formula; symmetry; case; theory; result
rock salt PbPo; -; (1 0 0)-oriented surface, terminated by PbPo over PbPo; r²SCAN+rVV10; "outer atoms move out from slab middle (Pb) -0.21 Å; outer atoms move out from slab middle (Po) 0.06 Å"
Bi2Mo3O12; P21/c; (001) surface, ending in O over Bi (out of BiO), O (out of BiO), O, MoO2 and O; r2SCAN; outer atoms move out from slab middle (O) -0.11 Å
Na6MnO4; P63mc; (10-10) surface, ending in Na over 2 Na; r²SCAN+U; outer atoms move out from slab middle (Na) 0.03 Å
beta-Fe2O(PO4); -; (1 1 0)-oriented surface, terminated by half a plane of Fe2O4 over OP, Fe2O4 and OP, pattern: 2 of 2 that end so; r2SCAN; outer atoms move out from slab middle (Fe) -0.66 Å